Relaxed structures from a DFT study of a neutral Sn atom on Ga's site in clean GaAs(110)

They can include metastable forms and reference structures, such as a clean host or a free molecule. Learned potentials proposed many of the starting structures, and made any amorphous part.

A slab (As54Ga53H12Sn, net moment 1 μB), relaxed in r2SCAN+rVV10 with the first 24 atoms held:
120
Lattice="11.9806 0 0 0 11.2954 0 0 0 30" pbc="T T F"
H 0 0.529 6.033
H 3.994 0.529 6.033
H 7.987 0.529 6.033
H 1.997 3.73 6
H 5.99 3.73 6
H 9.984 3.73 6
H 0 6.176 6.033
H 3.994 6.176 6.033
H 7.987 6.176 6.033
H 1.997 9.378 6
H 5.99 9.378 6
H 9.984 9.378 6
As 0 1.412 7.282
As 3.994 1.412 7.282
As 7.987 1.412 7.282
Ga 1.997 2.824 7.282
Ga 5.99 2.824 7.282
Ga 9.984 2.824 7.282
As 0 7.06 7.282
As 3.994 7.06 7.282
As 7.987 7.06 7.282
Ga 1.997 8.472 7.282
Ga 5.99 8.472 7.282
Ga 9.984 8.472 7.282
Ga 0 5.566 9.232
Ga 3.993 5.566 9.231
Ga 7.987 5.566 9.231
Ga 0 11.214 9.232
Ga 3.993 11.213 9.232
Ga 7.987 11.213 9.232
As 1.997 4.154 9.301
As 5.99 4.155 9.299
As 9.984 4.154 9.301
As 1.997 9.802 9.3
As 5.99 9.802 9.3
As 9.984 9.802 9.3
As 0 1.325 11.244
As 3.993 1.324 11.245
As 7.987 1.324 11.245
As 0 6.972 11.244
As 3.994 6.973 11.243
As 7.987 6.973 11.243
Ga 1.997 2.736 11.281
Ga 5.99 2.736 11.278
Ga 9.984 2.736 11.281
Ga 1.996 8.384 11.28
Ga 5.99 8.385 11.281
Ga 9.984 8.384 11.28
Ga 0 5.562 13.25
Ga 3.994 5.563 13.247
Ga 7.987 5.564 13.248
Ga 0 11.212 13.249
As 1.997 4.151 13.267
As 5.99 4.151 13.262
As 9.983 4.151 13.267
As 1.996 9.799 13.266
As 5.99 9.799 13.268
As 9.984 9.799 13.266
Ga 3.993 11.211 13.251
Ga 7.987 11.211 13.251
As 0 1.326 15.253
As 3.993 1.323 15.257
As 7.987 1.323 15.257
Ga 1.997 2.736 15.257
Ga 5.99 2.735 15.25
Ga 9.983 2.736 15.257
As 0 6.97 15.255
As 3.993 6.972 15.252
As 7.987 6.972 15.252
Ga 1.996 8.383 15.254
Ga 5.99 8.383 15.257
Ga 9.985 8.383 15.254
As 1.997 4.154 17.247
As 5.99 4.152 17.238
As 9.984 4.154 17.247
As 1.993 9.801 17.242
As 5.99 9.803 17.246
As 9.988 9.801 17.242
Ga 0 5.565 17.263
Ga 3.995 5.565 17.259
Ga 7.985 5.565 17.259
Ga 0 11.218 17.261
Ga 3.99 11.211 17.265
Ga 7.99 11.211 17.265
Ga 1.992 2.739 19.233
Ga 5.99 2.715 19.211
Ga 9.988 2.739 19.233
Ga 1.991 8.383 19.225
Ga 5.99 8.392 19.233
Ga 9.99 8.383 19.225
As 0 1.311 19.278
As 3.988 1.315 19.276
As 7.993 1.315 19.276
As 0 6.951 19.28
As 3.991 6.969 19.264
As 7.989 6.969 19.264
As 2.005 4.162 21.243
As 5.99 4.179 21.171
As 9.976 4.162 21.243
As 2.003 9.812 21.228
As 5.99 9.827 21.241
As 9.977 9.812 21.228
Ga 0 5.578 21.345
Ga 4.001 5.601 21.32
Ga 7.98 5.601 21.32
Ga 0 11.221 21.332
Ga 3.999 11.254 21.337
Ga 7.982 11.254 21.338
Ga 1.974 2.328 22.816
Ga 10.007 2.328 22.817
Ga 1.995 7.98 22.8
Ga 5.99 7.987 22.806
Ga 9.986 7.98 22.8
Sn 5.99 2.685 23.341
As 0 1.131 23.487
As 3.904 1.076 23.527
As 8.077 1.076 23.527
As 0 6.799 23.491
As 3.996 6.795 23.479
As 7.985 6.795 23.479

A slab (As54Ga53H12Sn, net moment 1 μB), relaxed in r2SCAN+rVV10 with the first 24 atoms held:
120
Lattice="11.9806 0 0 0 11.2954 0 0 0 30" pbc="T T F"
H 0 0.529 6.033
H 3.994 0.529 6.033
H 7.987 0.529 6.033
H 1.997 3.73 6
H 5.99 3.73 6
H 9.984 3.73 6
H 0 6.176 6.033
H 3.994 6.176 6.033
H 7.987 6.176 6.033
H 1.997 9.378 6
H 5.99 9.378 6
H 9.984 9.378 6
As 0 1.412 7.282
As 3.994 1.412 7.282
As 7.987 1.412 7.282
Ga 1.997 2.824 7.282
Ga 5.99 2.824 7.282
Ga 9.984 2.824 7.282
As 0 7.06 7.282
As 3.994 7.06 7.282
As 7.987 7.06 7.282
Ga 1.997 8.472 7.282
Ga 5.99 8.472 7.282
Ga 9.984 8.472 7.282
Ga 0 5.566 9.232
Ga 3.994 5.566 9.232
Ga 7.987 5.566 9.232
Ga 0 11.213 9.232
Ga 3.994 11.213 9.232
Ga 7.987 11.213 9.232
As 1.997 4.155 9.299
As 5.99 4.155 9.299
As 9.984 4.154 9.3
As 1.997 9.802 9.301
As 5.99 9.802 9.301
As 9.984 9.802 9.3
As 0 1.325 11.244
As 3.994 1.326 11.243
As 7.987 1.325 11.244
As 0 6.972 11.244
As 3.994 6.972 11.245
As 7.987 6.972 11.244
Ga 1.997 2.737 11.277
Ga 5.99 2.737 11.277
Ga 9.984 2.737 11.279
Ga 1.997 8.384 11.281
Ga 5.99 8.384 11.281
Ga 9.984 8.384 11.281
Ga -0.001 5.563 13.25
Ga 7.988 5.563 13.25
Ga 3.994 11.211 13.248
As 9.984 4.149 13.266
As 1.997 4.15 13.263
As 5.991 4.15 13.263
Ga 3.994 5.562 13.251
As 1.997 9.8 13.267
As 5.99 9.8 13.267
As 9.984 9.803 13.264
Ga 0.001 11.212 13.251
Ga 7.986 11.212 13.251
As 0 1.32 15.26
As 3.993 1.325 15.254
As 7.987 1.32 15.26
Ga 1.993 2.736 15.252
Ga 5.994 2.736 15.252
Ga 9.984 2.733 15.254
As 3.994 6.974 15.255
As 7.991 6.977 15.251
As 11.976 6.977 15.251
Ga 1.996 8.383 15.255
Ga 5.991 8.383 15.255
Ga 9.984 8.392 15.253
As 9.984 4.147 17.241
As 1.989 4.168 17.225
As 5.998 4.168 17.225
As 9.984 9.797 17.25
Ga 3.994 11.186 17.243
Ga 3.994 5.568 17.262
Ga 7.998 5.571 17.256
Ga 11.97 5.571 17.255
As 1.99 9.792 17.253
As 5.997 9.792 17.253
Ga 7.991 11.212 17.272
Ga 11.977 11.212 17.272
As 3.994 1.4 19.189
Ga 9.984 2.726 19.227
Ga 1.952 2.769 19.22
Ga 6.035 2.77 19.22
Ga 1.992 8.348 19.221
Ga 5.994 8.349 19.221
Ga 9.984 8.38 19.237
As 7.989 1.301 19.289
As 11.979 1.301 19.289
As 3.994 6.944 19.288
As 7.997 6.945 19.28
As 11.97 6.944 19.28
As 9.984 4.139 21.23
As 1.993 4.157 21.23
As 5.995 4.157 21.23
As 9.983 9.794 21.248
Ga 7.997 5.573 21.347
Ga 11.971 5.573 21.347
As 1.904 9.731 21.264
As 6.081 9.733 21.263
Sn 3.991 0.025 21.42
Ga 3.993 5.574 21.352
Ga 8.018 11.267 21.379
Ga 11.949 11.267 21.379
Ga 1.961 2.333 22.803
Ga 6.028 2.336 22.805
Ga 9.985 2.317 22.814
Ga 1.982 7.875 22.819
Ga 6.004 7.876 22.819
Ga 9.983 7.938 22.797
As 7.996 1.152 23.533
As 11.973 1.152 23.534
As 3.993 6.745 23.525
As 8.012 6.742 23.519
As 11.954 6.741 23.519
As 3.995 1.324 23.684

A slab (As54Ga53H12Sn, net moment 1 μB), relaxed in r2SCAN+rVV10 with the first 24 atoms held:
120
Lattice="11.9806 0 0 0 11.2954 0 0 0 30" pbc="T T F"
H 0 0.529 6.033
H 3.994 0.529 6.033
H 7.987 0.529 6.033
H 1.997 3.73 6
H 5.99 3.73 6
H 9.984 3.73 6
H 0 6.176 6.033
H 3.994 6.176 6.033
H 7.987 6.176 6.033
H 1.997 9.378 6
H 5.99 9.378 6
H 9.984 9.378 6
As 0 1.412 7.282
As 3.994 1.412 7.282
As 7.987 1.412 7.282
Ga 1.997 2.824 7.282
Ga 5.99 2.824 7.282
Ga 9.984 2.824 7.282
As 0 7.06 7.282
As 3.994 7.06 7.282
As 7.987 7.06 7.282
Ga 1.997 8.472 7.282
Ga 5.99 8.472 7.282
Ga 9.984 8.472 7.282
Ga -0.001 5.566 9.232
Ga 3.994 5.566 9.232
Ga 7.987 5.566 9.232
Ga 0 11.214 9.232
Ga 3.994 11.213 9.23
Ga 7.987 11.213 9.232
As 1.997 4.155 9.301
As 5.991 4.155 9.3
As 9.984 4.154 9.3
As 1.997 9.802 9.298
As 5.99 9.801 9.301
As 9.984 9.802 9.301
As 0 1.325 11.244
As 3.994 1.326 11.241
As 7.987 1.324 11.244
As 0 6.972 11.245
As 3.993 6.971 11.246
As 7.987 6.973 11.244
Ga 1.996 2.737 11.281
Ga 5.991 2.737 11.28
Ga 9.983 2.736 11.28
Ga 1.997 8.384 11.277
Ga 5.99 8.384 11.282
Ga 9.984 8.385 11.282
Ga 0.001 11.211 13.249
Ga 3.993 11.209 13.242
As 1.996 4.152 13.268
As 5.992 4.153 13.265
As 9.983 4.151 13.266
Ga 3.994 5.563 13.253
Ga 7.988 5.565 13.25
Ga 11.979 5.564 13.251
As 1.997 9.798 13.261
As 5.99 9.798 13.269
As 9.984 9.8 13.269
Ga 7.986 11.21 13.25
As 3.994 1.33 15.243
Ga 1.996 8.382 15.25
As -0.001 1.325 15.254
As 7.987 1.323 15.256
Ga 1.993 2.738 15.259
Ga 5.995 2.739 15.255
Ga 9.983 2.736 15.254
As 3.993 6.968 15.261
As 7.99 6.973 15.257
As 11.978 6.97 15.257
Ga 5.989 8.379 15.258
Ga 9.986 8.386 15.26
As 9.983 4.144 17.247
As 1.991 4.165 17.244
As 5.995 4.16 17.242
As 1.991 9.796 17.238
As 5.993 9.797 17.25
Ga 3.988 11.192 17.226
Ga 3.994 5.572 17.28
Ga 7.996 5.569 17.267
Ga 11.969 5.572 17.273
As 9.988 9.8 17.252
Ga 0.002 11.216 17.262
Ga 7.992 11.207 17.26
As 3.989 1.378 19.191
Ga 9.984 2.73 19.237
Ga 1.956 2.777 19.246
Ga 6.032 2.755 19.233
Ga 1.988 8.377 19.226
Ga 5.996 8.354 19.217
Ga 9.987 8.393 19.247
As 0 1.305 19.282
As 7.992 1.293 19.277
As 3.986 6.964 19.294
As 8 6.952 19.285
As 11.973 6.961 19.286
As 1.991 4.213 21.243
As 5.975 4.188 21.221
As 10.005 4.17 21.222
Ga 7.999 5.57 21.347
As 1.866 9.644 21.315
As 6.097 9.708 21.284
As 9.991 9.794 21.276
Ga 0.002 11.234 21.348
Ga 3.982 5.649 21.394
Ga 0 5.652 21.391
Sn 3.949 11.181 21.359
Ga 8.021 11.244 21.358
Ga 1.952 2.402 22.827
Ga 6.027 2.388 22.811
Ga 9.988 2.352 22.801
Ga 5.981 7.874 22.908
Ga 10.009 7.946 22.866
Ga 1.984 8.238 23.387
As 7.991 1.165 23.505
As 11.978 1.157 23.501
As 8.016 6.744 23.512
As 3.99 1.269 23.586
As 3.979 6.761 23.557
As 11.972 6.768 23.551

A slab (As54Ga53H12Sn, net moment 1 μB), relaxed in r2SCAN+rVV10 with the first 24 atoms held:
120
Lattice="11.9806 0 0 0 11.2954 0 0 0 30" pbc="T T F"
H 0 0.529 6.033
H 3.994 0.529 6.033
H 7.987 0.529 6.033
H 1.997 3.73 6
H 5.99 3.73 6
H 9.984 3.73 6
H 0 6.176 6.033
H 3.994 6.176 6.033
H 7.987 6.176 6.033
H 1.997 9.378 6
H 5.99 9.378 6
H 9.984 9.378 6
As 0 1.412 7.282
As 3.994 1.412 7.282
As 7.987 1.412 7.282
Ga 1.997 2.824 7.282
Ga 5.99 2.824 7.282
Ga 9.984 2.824 7.282
As 0 7.06 7.282
As 3.994 7.06 7.282
As 7.987 7.06 7.282
Ga 1.997 8.472 7.282
Ga 5.99 8.472 7.282
Ga 9.984 8.472 7.282
Ga 0 5.566 9.233
Ga 3.992 5.567 9.232
Ga 7.988 5.567 9.232
Ga 0 11.214 9.233
Ga 3.993 11.212 9.232
Ga 7.988 11.212 9.232
As 1.997 4.154 9.301
As 5.99 4.158 9.292
As 9.983 4.154 9.301
As 1.996 9.801 9.301
As 5.99 9.801 9.302
As 9.985 9.801 9.301
As 0 1.329 11.243
As 3.994 1.323 11.245
As 7.987 1.323 11.245
As 0 6.969 11.247
As 3.992 6.973 11.246
As 7.989 6.973 11.246
Ga 1.998 2.737 11.282
Ga 5.99 2.735 11.263
Ga 9.982 2.737 11.282
Ga 1.995 8.384 11.282
Ga 5.99 8.384 11.284
Ga 9.986 8.384 11.282
As 5.99 4.153 13.241
As 1.997 4.147 13.273
As 9.984 4.147 13.273
Ga 0 5.56 13.255
Ga 3.99 5.563 13.253
Ga 7.99 5.563 13.253
As 1.991 9.803 13.265
As 5.99 9.799 13.272
As 9.99 9.803 13.265
Ga 0 11.221 13.251
Ga 3.992 11.208 13.251
Ga 7.989 11.208 13.251
Ga 5.99 2.715 15.206
As 3.984 6.986 15.25
As 7.997 6.986 15.25
As 0 1.319 15.267
As 3.988 1.317 15.263
As 7.992 1.317 15.263
Ga 1.994 2.735 15.267
Ga 9.987 2.735 15.267
As 0 6.963 15.261
Ga 1.984 8.391 15.255
Ga 5.99 8.387 15.265
Ga 9.996 8.391 15.255
As 5.99 4.234 17.116
As 1.998 4.149 17.258
As 9.983 4.149 17.258
Ga 0 5.563 17.278
Ga 3.964 5.602 17.268
Ga 8.017 5.602 17.268
As 1.987 9.781 17.26
As 5.99 9.79 17.267
As 9.994 9.781 17.26
Ga 0 11.213 17.285
Ga 3.985 11.187 17.262
Ga 7.996 11.187 17.262
As 3.897 1.233 19.319
As 8.084 1.233 19.319
As 0 1.302 19.303
Ga 1.968 2.756 19.264
Sn 5.99 2.786 19.297
Ga 10.012 2.756 19.264
As 0 6.935 19.297
As 4.001 6.949 19.308
As 7.98 6.949 19.308
Ga 1.993 8.363 19.257
Ga 5.99 8.388 19.27
Ga 9.988 8.363 19.257
As 2.004 4.147 21.285
As 9.976 4.147 21.285
As 1.997 9.793 21.251
As 5.99 9.828 21.269
As 9.984 9.793 21.251
Ga 0 5.564 21.372
Ga 3.989 5.594 21.394
Ga 7.992 5.594 21.394
Ga 0 11.212 21.371
As 5.99 4.173 21.493
Ga 3.988 11.236 21.457
Ga 7.993 11.236 21.457
Ga 1.981 7.973 22.835
Ga 5.99 7.99 22.842
Ga 10 7.973 22.835
Ga 2.008 2.297 22.866
Ga 9.973 2.297 22.866
Ga 5.99 2.516 23.318
As 0 1.126 23.513
As 0 6.771 23.524
As 3.985 6.818 23.534
As 7.995 6.818 23.534
As 3.975 1.128 23.576
As 8.005 1.128 23.576

A slab (As54Ga53H12Sn, net moment 1 μB), relaxed in r2SCAN+rVV10 with the first 24 atoms held:
120
Lattice="11.9806 0 0 0 11.2954 0 0 0 30" pbc="T T F"
H 0 0.529 6.033
H 3.994 0.529 6.033
H 7.987 0.529 6.033
H 1.997 3.73 6
H 5.99 3.73 6
H 9.984 3.73 6
H 0 6.176 6.033
H 3.994 6.176 6.033
H 7.987 6.176 6.033
H 1.997 9.378 6
H 5.99 9.378 6
H 9.984 9.378 6
As 0 1.412 7.282
As 3.994 1.412 7.282
As 7.987 1.412 7.282
Ga 1.997 2.824 7.282
Ga 5.99 2.824 7.282
Ga 9.984 2.824 7.282
As 0 7.06 7.282
As 3.994 7.06 7.282
As 7.987 7.06 7.282
Ga 1.997 8.472 7.282
Ga 5.99 8.472 7.282
Ga 9.984 8.472 7.282
Ga 0 5.566 9.232
Ga 3.993 5.567 9.232
Ga 7.988 5.567 9.232
Ga 0 11.214 9.232
Ga 3.993 11.213 9.232
Ga 7.987 11.213 9.232
As 1.997 4.155 9.3
As 5.99 4.156 9.297
As 9.984 4.155 9.3
As 1.996 9.802 9.3
As 5.99 9.801 9.301
As 9.984 9.802 9.3
As 0 1.327 11.242
As 3.993 1.324 11.245
As 7.987 1.324 11.245
As 0 6.971 11.246
As 3.993 6.973 11.246
As 7.988 6.973 11.246
Ga 1.998 2.737 11.279
Ga 5.99 2.735 11.272
Ga 9.983 2.737 11.279
Ga 1.996 8.385 11.281
Ga 5.99 8.384 11.282
Ga 9.985 8.385 11.281
Ga 0 11.217 13.249
As 1.997 4.149 13.267
As 9.984 4.149 13.267
As 5.99 4.153 13.254
Ga 0 5.561 13.252
Ga 3.99 5.563 13.252
Ga 7.99 5.563 13.252
As 1.993 9.802 13.264
As 5.99 9.799 13.269
As 9.987 9.802 13.264
Ga 3.993 11.209 13.251
Ga 7.988 11.209 13.251
Ga 5.99 2.718 15.224
As 3.986 6.983 15.25
As 7.994 6.983 15.25
As 0 1.322 15.26
As 3.988 1.321 15.261
As 7.992 1.321 15.261
Ga 1.992 2.738 15.258
Ga 9.988 2.738 15.258
As 0 6.963 15.258
Ga 1.985 8.387 15.252
Ga 5.99 8.386 15.26
Ga 9.995 8.387 15.252
As 5.99 4.234 17.147
As 1.994 4.148 17.248
As 9.987 4.148 17.248
As 1.984 9.784 17.249
As 9.996 9.784 17.249
Ga 3.984 11.181 17.248
Ga 7.997 11.181 17.248
Ga 0 5.569 17.278
Ga 3.956 5.601 17.27
Ga 8.025 5.601 17.27
As 5.99 9.789 17.257
Ga 0 11.215 17.272
Ga 1.96 2.748 19.249
Ga 10.02 2.748 19.249
Ga 1.989 8.368 19.247
Ga 9.991 8.369 19.247
As 3.878 1.209 19.317
As 8.103 1.209 19.317
As 0 1.29 19.298
Sn 5.99 2.719 19.28
As 0 6.941 19.297
As 3.993 6.956 19.298
As 7.988 6.956 19.298
Ga 5.99 8.375 19.255
As 1.996 4.146 21.257
As 9.985 4.146 21.257
As 1.982 9.77 21.256
As 5.99 9.788 21.259
As 9.999 9.77 21.256
As 5.99 4.214 21.406
Ga 0 5.58 21.376
Ga 3.955 5.622 21.385
Ga 8.025 5.622 21.385
Ga 0 11.22 21.376
Ga 3.978 11.186 21.439
Ga 8.002 11.186 21.439
Ga 5.99 2.208 22.791
Ga 1.992 2.278 22.794
Ga 9.989 2.278 22.794
Ga 1.981 7.923 22.811
Ga 5.99 7.925 22.801
Ga 10 7.923 22.811
As 0 1.128 23.519
As 0 6.753 23.537
As 3.985 6.794 23.542
As 7.996 6.794 23.542
As 3.973 1.132 23.553
As 8.008 1.132 23.553

A slab (As54Ga53H12Sn, net moment 1 μB), relaxed in r2SCAN+rVV10 with the first 24 atoms held:
120
Lattice="11.9806 0 0 0 11.2954 0 0 0 30" pbc="T T F"
H 0 0.529 6.033
H 3.994 0.529 6.033
H 7.987 0.529 6.033
H 1.997 3.73 6
H 5.99 3.73 6
H 9.984 3.73 6
H 0 6.176 6.033
H 3.994 6.176 6.033
H 7.987 6.176 6.033
H 1.997 9.378 6
H 5.99 9.378 6
H 9.984 9.378 6
As 0 1.412 7.282
As 3.994 1.412 7.282
As 7.987 1.412 7.282
Ga 1.997 2.824 7.282
Ga 5.99 2.824 7.282
Ga 9.984 2.824 7.282
As 0 7.06 7.282
As 3.994 7.06 7.282
As 7.987 7.06 7.282
Ga 1.997 8.472 7.282
Ga 5.99 8.472 7.282
Ga 9.984 8.472 7.282
Ga 3.994 5.566 9.233
Ga 7.988 5.566 9.233
Ga 11.979 5.566 9.233
Ga 0 11.214 9.232
Ga 3.994 11.211 9.226
Ga 7.987 11.214 9.232
As 1.996 4.155 9.301
As 5.991 4.155 9.301
As 9.984 4.153 9.301
As 1.996 9.801 9.3
As 5.991 9.801 9.3
As 9.984 9.804 9.299
As 0 1.322 11.246
As 3.994 1.328 11.233
As 7.987 1.322 11.246
As 3.994 6.972 11.247
As 7.991 6.974 11.244
As 11.977 6.974 11.244
Ga 1.992 2.737 11.282
Ga 5.995 2.737 11.282
Ga 9.984 2.735 11.282
Ga 1.995 8.381 11.279
Ga 5.992 8.381 11.279
Ga 9.984 8.39 11.28
Ga 3.994 11.188 13.215
As 9.984 4.142 13.269
As 1.99 4.16 13.262
As 5.997 4.16 13.262
Ga 3.994 5.564 13.256
Ga 7.998 5.566 13.251
Ga 11.969 5.566 13.251
As 1.99 9.795 13.268
As 5.997 9.795 13.268
As 9.984 9.796 13.271
Ga 7.993 11.214 13.256
Ga 11.975 11.214 13.256
As 3.994 1.404 15.156
Ga 1.988 8.35 15.234
Ga 5.999 8.349 15.234
As 7.993 1.321 15.264
As 11.975 1.32 15.264
Ga 9.984 2.745 15.274
Ga 1.955 2.773 15.266
Ga 6.032 2.773 15.266
As 3.994 6.958 15.27
As 8 6.955 15.265
As 11.968 6.955 15.265
Ga 9.984 8.387 15.266
As 9.984 4.144 17.267
As 1.995 4.154 17.267
As 5.992 4.154 17.267
Ga 3.994 5.563 17.295
Ga 7.994 5.565 17.296
Ga 11.974 5.565 17.297
As 1.883 9.707 17.268
As 6.104 9.707 17.268
As 9.984 9.786 17.263
Sn 3.994 11.216 17.3
Ga 8.025 11.238 17.293
Ga 11.942 11.239 17.293
As 7.992 1.298 19.317
As 11.976 1.298 19.317
Ga 9.984 2.729 19.269
Ga 1.955 2.758 19.277
Ga 6.032 2.757 19.277
As 3.993 6.931 19.315
As 8.002 6.931 19.32
As 11.966 6.931 19.32
Ga 1.988 8.328 19.31
Ga 5.999 8.327 19.31
Ga 9.984 8.37 19.268
As 3.993 1.382 19.439
As 9.984 4.135 21.271
As 1.988 4.154 21.28
As 5.998 4.154 21.28
As 1.99 9.786 21.27
As 5.997 9.786 21.27
As 9.984 9.79 21.257
Ga 3.993 5.577 21.403
Ga 8 5.578 21.408
Ga 11.968 5.58 21.409
Ga 7.992 11.222 21.393
Ga 11.976 11.222 21.394
Ga 3.993 11.189 21.456
Ga 1.991 2.267 22.798
Ga 5.996 2.267 22.798
Ga 9.984 2.264 22.801
Ga 1.993 7.914 22.807
Ga 5.994 7.915 22.808
Ga 9.983 7.931 22.805
As -0.001 1.123 23.538
As 7.988 1.123 23.538
As 3.994 6.782 23.541
As 7.994 6.787 23.546
As 11.973 6.786 23.546
As 3.994 1.146 23.561

A slab (As54Ga53H12Sn, net moment 1 μB), relaxed in r2SCAN+rVV10 with the first 24 atoms held:
120
Lattice="11.9806 0 0 0 11.2954 0 0 0 30" pbc="T T F"
H 0 0.529 6.033
H 3.994 0.529 6.033
H 7.987 0.529 6.033
H 1.997 3.73 6
H 5.99 3.73 6
H 9.984 3.73 6
H 0 6.176 6.033
H 3.994 6.176 6.033
H 7.987 6.176 6.033
H 1.997 9.378 6
H 5.99 9.378 6
H 9.984 9.378 6
As 0 1.412 7.282
As 3.994 1.412 7.282
As 7.987 1.412 7.282
Ga 1.997 2.824 7.282
Ga 5.99 2.824 7.282
Ga 9.984 2.824 7.282
As 0 7.06 7.282
As 3.994 7.06 7.282
As 7.987 7.06 7.282
Ga 1.997 8.472 7.282
Ga 5.99 8.472 7.282
Ga 9.984 8.472 7.282
Ga 3.994 5.567 9.236
Ga 8 5.566 9.23
Ga 11.967 5.566 9.23
Ga 3.994 11.193 9.206
Ga 7.993 11.216 9.237
Ga 11.975 11.216 9.237
As 9.984 4.141 9.304
As 1.989 4.165 9.293
As 5.999 4.165 9.293
As 1.991 9.798 9.308
As 5.997 9.798 9.308
As 9.984 9.797 9.306
As 3.994 1.416 11.139
As 7.99 1.319 11.256
As 11.978 1.319 11.256
Ga 9.984 2.74 11.301
Ga 1.957 2.775 11.286
Ga 6.03 2.775 11.286
As 3.994 6.957 11.26
As 8.003 6.952 11.254
As 11.965 6.952 11.254
Ga 1.984 8.346 11.266
Ga 6.003 8.346 11.266
Ga 9.984 8.388 11.297
As 1.994 4.149 13.292
As 5.993 4.149 13.292
As 9.984 4.138 13.293
Ga 3.994 5.558 13.283
Ga 7.994 5.561 13.284
Ga 11.974 5.561 13.284
As 1.875 9.691 13.301
As 6.112 9.691 13.301
As 9.984 9.785 13.293
Sn 3.993 11.212 13.291
Ga 8.022 11.231 13.285
Ga 11.946 11.23 13.285
As 7.99 1.312 15.299
As 11.977 1.312 15.299
Ga 9.984 2.734 15.302
Ga 1.955 2.767 15.312
Ga 6.032 2.768 15.312
As 3.994 6.948 15.294
As 8.004 6.943 15.301
As 11.963 6.943 15.301
Ga 1.984 8.333 15.345
Ga 6.003 8.333 15.345
Ga 9.984 8.379 15.305
As 3.994 1.405 15.43
As 9.984 4.124 17.296
As 1.987 4.153 17.301
As 6 4.153 17.301
Ga 3.993 5.552 17.323
Ga 8.004 5.553 17.332
Ga 11.964 5.553 17.332
As 1.99 9.781 17.296
As 5.997 9.781 17.296
As 9.984 9.784 17.29
Ga 7.991 11.2 17.327
Ga 11.976 11.2 17.327
Ga 3.994 11.175 17.378
As 0.002 1.285 19.335
As 7.985 1.285 19.335
Ga 1.993 2.707 19.285
Ga 5.994 2.707 19.285
Ga 9.984 2.699 19.288
As 3.994 6.938 19.327
As 7.993 6.943 19.331
As 11.975 6.943 19.331
Ga 1.995 8.356 19.297
Ga 5.992 8.356 19.297
Ga 9.984 8.367 19.295
As 3.994 1.292 19.356
As 1.995 4.133 21.273
As 5.992 4.133 21.273
As 9.984 4.13 21.273
As 1.998 9.785 21.287
As 5.989 9.785 21.287
As 9.984 9.795 21.284
Ga 3.994 5.555 21.396
Ga 7.989 5.557 21.397
Ga 11.978 5.557 21.397
Ga 0.004 11.22 21.414
Ga 3.994 11.217 21.43
Ga 7.983 11.22 21.414
Ga 1.997 2.285 22.834
Ga 5.99 2.285 22.834
Ga 9.984 2.281 22.83
Ga 1.996 7.913 22.821
Ga 5.991 7.913 22.821
Ga 9.984 7.922 22.818
As 3.994 6.758 23.541
As 7.99 6.763 23.541
As 11.977 6.763 23.541
As 0.001 1.135 23.551
As 3.994 1.141 23.562
As 7.986 1.135 23.551
